## InNiRuSc (space group F-43m)
HSE06 results
stiffness matrix element C44: 89.15 GPa
VRH Poisson's ratio: 0.287
aggregate compressional wave velocity V$_{P}$: 5.464 km/s
transverse sound velocity v$_{t}$ of the polycrystalline aggregate: 2.988 km/s
Debye temperature from elastic constants: 396.1 K